{"compound": "ordered Hf0.5Zr0.5O2", "space_group": "Pc, monoclinic", "system": "nearest-neighbor W_Hf–Sr_Hf pair, polar orthorhombic phase, Hf and Zr in alternate (001) planes, charge -2, spin 1, about C1 symmetry, nucleus: W with 7 O at 2.00 to 2.20 Å, part of the defect and with the most spin", "method": "HSE06", "remark": "transition-metal guests' couplings missed their lab check; the orbital term is left out, and may be large; the isotropic part lacks core polarization; in a test radical the isotropic part was over 25% off the all-electron value", "axial hyperfine parameter b for ¹⁸³W (with A∥ = a + 2b) [MHz]": 8.19}
{"compound": "monoclinic HfO2", "space_group": "P21/c", "system": "Al on Hf's site next to W on Hf's site, charge 0, spin 1/2, about C1 symmetry, nucleus: W with 7 O at 1.93 to 2.20 Å, part of the defect and with the most spin", "method": "r²SCAN on HSE06 geometries", "remark": "transition-metal guests' couplings missed their lab check; the orbital term is left out, and may be large; the isotropic part lacks core polarization; in a test radical the isotropic part was over 25% off the all-electron value", "axial hyperfine parameter b for ¹⁸³W (with A∥ = a + 2b) [MHz]": 33.1}